[HSE06-D3(BJ)//r2SCAN+rVV10] hydrogen-terminated silicon (110) with one Si-H bond per top-layer atom, etch step (*Si)(*SiH)2Si• + HF(g) → (*Si)(*SiH)2SiF + H(g) (the dangling bond taking F from HF), in-plane cell area of 1.25 nm² (remark: not checked against measurements): E_rxn (non-interacting products minus non-interacting reactants) = 0.26 eV
[rev-vdW-DF2] reaction Zr(CH2)(CH3)Cp2* → Zr(CH3)Cp2* + CH2* on Al-terminated D023-ZrAl3(110) (remark: this method puts whole depositions too far uphill): reaction energy relative to isolated adsorbed species, without coadsorbate interactions = -0.25 eV